Within optB88-vdW//r2SCAN+rVV10, the reaction [CH3O3S]* + MoCl5 → Cl* + [CH3O3S]MoCl4 at a full inhibitor layer of methanesulfonic acid (bound by MeSO3H + OH* → CH3SO3* + H2O; 3.4 per nm²), less one molecule per cell, on amorphous SiO2 with 4.1 OH per nm² (1.45 nm² cell) (remark: not checked against measurements; a higher saddle may lie on the way; from a constrained structure, not a true saddle; one patch of a glass that a learned potential made; the slab has a lower form) is found to have an ETS relative to the separated reactants of 0.24 eV and an Ea from the adsorbed state of 1.28 eV.